Al2 Ir1 Rh1 [#123], (001) biaxial strain, ε = +1% / PET-OMat-S (machine-learned potential) (remark: without LO-TO splitting) / ω_max(Γ) 399 cm^-1
As1 Ge1 Se1, free-standing 2D crystal, ε_biax = +1% in plane / DFT-PBEsol (remark: without LO-TO splitting) / ω_max(Γ) 321 cm^-1
Hf2WMoSi8 [Cmm2] / PET-OMAD-S (machine-learned potential) (remark: without LO-TO splitting) / ω_max(Γ) 367 cm^-1
ordered Sn0.125Si0.875 [#38], (001) biaxial strain, ε = -2% / CHGNet 0.3.0 (machine-learned potential) (remark: without LO-TO splitting) / ω_max(Γ) 406 cm^-1